DFT results

Compound  Method  ΔE relative to Ibam [meV atom⁻¹]
CdI2-type silicon disulfide  PBE+D3  79.02